{"compound": "A-type La₂O₃", "system": "Al–vacancy defect pair (Al_La–v_O), q = +1 e, O site (CN = 6), C1 symmetry, approximately Cs", "method": "RPBE at r²SCAN's lattice", "average distance between the defect Al atom and 4 neighboring O atoms [Å]": 1.817}
{"compound": "B4 ZnO", "system": "Al substituting for Zn (Al_Zn), charge state +1, C_3v symmetry", "method": "HSE06 at r²SCAN's lattice", "average distance between the defect Al atom and 4 neighboring O atoms [Å]": 1.789}